First-principles data

With DFT (PBEsol), we obtain for a La_Nb center in cubic perovskite NbBaO3 (space group Pm-3m) (1-in-7 replacement) a D(E) averaged from about 0.4 eV below to about 0.4 eV above EF of 0.226 states/eV per atom.